Simulation summary

With DFT-PBEsol, we obtain for Cs2PbO3 (Cmcm) (remark: doubtful) a hole conductivity effective mass (directional harmonic mean) of 2.584 mₑ.